## orthorhombic Cr1 S3 Sm1 (space group Pnma, #62)
r²SCANh results
remark: 4f levels left out
energy gap at the r²SCANh level: 1.15 eV
offset of the lowest direct bandgap above the fundamental bandgap with the r2SCANh hybrid functional: 0.00 eV

## BiRh3S6 (space group Pnma)
r²SCAN+rVV10 results
total magnetic moment per atom: 0.00 μB per atom